DFT results

crystal & symmetry & theory & remark & result \\
\hline
VFe2B4 & Immm & r2SCAN & doubtful: it includes the strain energy of another functional's geometry & heat of formation -0.47 eV atom⁻¹ \\
Ti4AuAsP2 & P-6m2 & PBEsol & - & density of states N(E) averaged over approximately EF ± 0.2 eV 0.786 states/eV per atom \\
Ca2MnSbO6 & C2/m & PBEsol & not the ground state & lowest q = 0 optical phonon frequency ν_opt (minus sign if imaginary) 77.98 cm⁻¹ \\
Sn2VSSe5 & P3m1 & r2SCAN+D3(BJ) & - & heat of formation -0.54 eV atom⁻¹ \\